| formula | space group | system | functional | electron affinity [eV] |
|---|---|---|---|---|
| AgYCaS3 | P2_1/m | (100) surface plane, thickness t = 21.9 Å | HISS | 4.34 |
| TaGaO4 | C2/m | (110) surface plane, thickness t = 7.2 Å | HSE12s | 2.79 |